formula; symmetry; case; functional; remark; isotropic ²⁷Al hyperfine coupling a [MHz]; axial ²⁷Al hyperfine coupling b (A∥ = a + 2b) [MHz]
alpha-Al2O3; R-3c; interstitial Fe, charge -1, spin 1/2, about C1 symmetry, nucleus: Al with 6 O at 1.73 to 2.02 Å, 4.49 Å from the atom with the most spin; HSE06 hybrid DFT; "this charge is never the stable one; the isotropic part lacks core polarization"; -18.9; -0.58
aluminum nitride; -; C_N, charge 0, spin 1/2, about Cs symmetry, nucleus: Al with 4 N at 1.89 to 1.91 Å, 2.98 Å from the atom with the most spin; HSE06 hybrid DFT; the isotropic part lacks core polarization; 3.87; 0.35
silicon; -; B_Si–Al_Si pair, charge -1, spin 1/2, about C3v symmetry, nucleus: Al with 1 B at 2.28 Å and 3 Si at 2.46 Å, part of the defect, 2.28 Å from the atom with the most spin; DD-PBE0 on HSE06 geometries; "probably depends on the cell's size; the isotropic part lacks core polarization"; 17.2; 13.2
β-silicon nitride; -; V_N–Al_Si pair, charge +1, spin 1/2, on the N site with 3 Si at a mean 1.73 Å, about Cs symmetry, nucleus: Al with 3 N at 1.77 Å, part of the defect, 3.46 Å from the atom with the most spin; DD-PBE0 on HSE06 geometries; "this charge is never the stable one; the isotropic part lacks core polarization"; 11.6; 3.97
α-quartz silica; #154; H_i–Al_Si pair, charge -1, spin 1/2, about C1 symmetry, nucleus: Al with 4 O at 1.72 to 1.73 Å, part of the defect, 2.44 Å from the atom with the most spin; r²SCAN on HSE06 geometries; "this charge is never the stable one; the isotropic part lacks core polarization"; -6.33; 0.81